Simulation summary

tetragonal WMoB2 (space group I4_1md, tetragonal) by PBE → V/N 10 Å^3/atom